DFT results

ordered GeSe₀.₅Te₀.₅ [Pmc2₁], two-dimensional (2D) nanosheet, 2 layers | r2SCAN+rVV10 | average nearest-neighbor distance ⟨d_NN⟩: 2.614 angstrom | distance between the outermost atomic planes: 8.836 angstrom